1. monoclinic InGaZnO4 (IGZO) in P2/m, No. 10, Zn-on-Ga antisite defect complexed with a Zn-on-Ga antisite defect, Ga and Zn ordered in rows, charge -1, spin 1/2, about Cs symmetry, nucleus: Ga with 5 O at 1.88 to 2.03 Å, 4.0 Å from the atom with the most spin, mean of 2 alike: DD-PBE0 on HSE06 geometries (remark: the isotropic part lacks core polarization) A_iso(⁶⁹Ga) -6.48 MHz, ⁶⁹Ga anisotropic hyperfine parameter b (A∥ = a + 2b) 0.53 MHz